- orthorhombic AlIn2N4Sc (space group Amm2): DFT (r2SCAN) longest distance from Al to its first shell of neighbours 1.986 Å
- AlB2N3 (space group Imm2), -0.5% uniaxial strain along [010]: DFT (r2SCAN) longest distance from Al to its first shell of neighbours 1.861 Å, mean transverse strain 0.100 %
- YCoAl2 (space group Cmcm), +1% uniaxial strain along [100]: DFT (r2SCAN) longest distance from Al to its first shell of neighbours 2.774 Å, mean transverse strain -0.349 %
- Zr2Fe2Al (space group Immm), -3% uniaxial strain along [100]: DFT (r2SCAN) longest distance from Al to its first shell of neighbours 2.506 Å, mean transverse strain 1.143 %
- monoclinic Al2Ti5 (space group C2/m), at 12 GPa: DFT (r2SCAN) longest distance from Al to its first shell of neighbours 2.877 Å, change in volume -8.336 %
- orthorhombic Al3PtRu2 (space group Cmmm), at 3 GPa: DFT (r2SCAN) longest distance from Al to its first shell of neighbours 3.049 Å, change in volume -1.318 %
- orthorhombic AlB4N5 (space group Imm2), at 12 GPa: DFT (r2SCAN) longest distance from Al to its first shell of neighbours 1.810 Å, change in volume -3.307 %
- orthorhombic Al4As2InP3 (space group Imm2), -3.6% biaxial strain in the (001) plane: hybrid DFT (HSE06) longest distance from Al to its first shell of neighbours 2.433 Å, strain normal to the (001) plane 3.453 %
- monoclinic Al2Se3 (space group Cc), +1% biaxial strain in the (001) plane: DFT (r2SCAN) longest distance from Al to its first shell of neighbours 2.457 Å, strain normal to the (001) plane -0.356 %
- orthorhombic AlAs2B2P (space group Imm2), +2% uniaxial strain along [010]: DFT-PBEsol longest distance from Al to its first shell of neighbours 2.456 Å, mean transverse strain -0.409 %
- orthorhombic Al2Ru (space group Fddd), -0.5% biaxial strain in the (100) plane: DFT (r2SCAN) longest distance from Al to its first shell of neighbours 2.723 Å, strain normal to the (100) plane 0.251 %
- InAl4N5 (space group Imm2), -1% biaxial strain in the (001) plane: DFT (r2SCAN) longest distance from Al to its first shell of neighbours 1.915 Å, strain normal to the (001) plane 1.095 %
- Al2Te3 (space group Cc), at 0.5 GPa: DFT (r2SCAN) longest distance from Al to its first shell of neighbours 2.679 Å, change in volume -1.753 %
- orthorhombic Al3CuRu2 (space group Cmmm): DFT (r2SCAN) longest distance from Al to its first shell of neighbours 3.050 Å
- triclinic AlAsGaIn2Sb3 (space group P1), +1% biaxial strain in the (001) plane: DFT (r2SCAN) longest distance from Al to its first shell of neighbours 2.693 Å, strain normal to the (001) plane -0.999 %
- monoclinic Ag2Al2Cu3 (space group C2/m), -2% uniaxial strain along [001]: DFT (r2SCAN) longest distance from Al to its first shell of neighbours 3.012 Å, mean transverse strain 0.966 %
- monoclinic AgAl4Mg (space group C2/m), +1.6% biaxial strain in the (001) plane: DFT (r2SCAN) longest distance from Al to its first shell of neighbours 3.095 Å, strain normal to the (001) plane -1.903 %
- orthorhombic AlPt2Sc3 (space group Immm), -1% biaxial strain in the (001) plane: DFT (r2SCAN) longest distance from Al to its first shell of neighbours 3.140 Å, strain normal to the (001) plane 0.947 %
- orthorhombic Al6As5P (space group C222): DFT (r2SCAN) longest distance from Al to its first shell of neighbours 2.458 Å
- triclinic Al4At4SeTe3 (space group P1), at 2 GPa: HSE06+D3 longest distance from Al to its first shell of neighbours 2.657 Å, change in volume -14.68 %
- monoclinic AlSiTe3 (space group C2/m), +1% biaxial strain in the (001) plane: r²SCAN+rVV10 longest distance from Al to its first shell of neighbours 2.857 Å, strain normal to the (001) plane -0.428 %
- orthorhombic AlHf2Rh6Sc3 (space group Immm), -2.4% biaxial strain in the (010) plane: DFT (r2SCAN) longest distance from Al to its first shell of neighbours 2.777 Å, strain normal to the (010) plane 4.893 %
- monoclinic Al2CFe2La2 (space group C2/m), +0.8% biaxial strain in the (001) plane: DFT (r2SCAN) longest distance from Al to its first shell of neighbours 2.403 Å, strain normal to the (001) plane -0.425 %
- orthorhombic AlCuMg (space group Imma), at 5 GPa: DFT (r2SCAN) longest distance from Al to its first shell of neighbours 2.558 Å, change in volume -4.819 %
- monoclinic Al3As3GaSb (space group Cm), -0.5% biaxial strain in the (100) plane: hybrid DFT (HSE06) longest distance from Al to its first shell of neighbours 2.643 Å, strain normal to the (100) plane 0.244 %
- Al2NP (space group Pmn21): DFT (r2SCAN) longest distance from Al to its first shell of neighbours 2.021 Å
- monoclinic AlBN2 (space group Pc), +1.5% uniaxial strain along [001]: r²SCAN+rVV10 longest distance from Al to its first shell of neighbours 1.946 Å, mean transverse strain -0.354 %
- orthorhombic Al2GaP3 (space group Imm2), +3% biaxial strain in the (001) plane: DFT-PBEsol longest distance from Al to its first shell of neighbours 2.392 Å, strain normal to the (001) plane -3.071 %
- orthorhombic Al2InN3 (space group Imm2), +3.6% biaxial strain in the (001) plane: DFT (r2SCAN) longest distance from Al to its first shell of neighbours 1.937 Å, strain normal to the (001) plane -4.353 %
- monoclinic Al2GaV3Zn6 (space group C2/m), -2.25% biaxial strain in the (001) plane: DFT (r2SCAN) longest distance from Al to its first shell of neighbours 2.697 Å, strain normal to the (001) plane 1.207 %
- orthorhombic AlNbO4 (space group Pnc2): hybrid DFT (HSE06) longest distance from Al to its first shell of neighbours 1.999 Å
- orthorhombic Al3CuNi2 (space group Cmmm), at 10 GPa: DFT (r2SCAN) longest distance from Al to its first shell of neighbours 2.861 Å, change in volume -5.288 %